Computed values

formula	symmetry	system	theory	calculated band gap [eV]	lab value
AgBaPO4	P-421m	-	HSE	3.71	-
Rb2ZnCdAs2	P-4m2	on the lattice of Cs2ZnCdAs2	M06-SX	0.31	-
YScIn6	P4/mmm	-	HSE12s	0.00	-
Mo3NbSe6Te2	P3m1	+0.8% biaxial strain in the (0001) plane	HSE06+D3(BJ)	0.00	-
Pd3Sb2S8	P-3m1	-	HSE06+D3(BJ)	1.86	-
HfBaSb2O8	C2/m	+1.5% biaxial strain in the (001) plane, other dimensions held	LMBJ	4.82	-
Pb2AlCo2	P-3m1	-	MS0	0.00	-
NiAuAg3In	P-6m2	-	r²SCAN	0.00	-
InSeCl7	P1	at 4 GPa	r²SCAN0	5.00	-
Ta6Te3S	Amm2	at 2 GPa	r²SCAN+D3(BJ)	0.00	-
ordered CdS0.6Te0.4	Imm2	-0.75% biaxial strain in the (010) plane	r²SCAN	0.67	CdS0.6Te0.4 (alloy): optical gap = 1.54 eV (film, direct allowed transition, Tauc plot)
Cd3Au4Sc2	P-3m1	-	HSE	0.00	-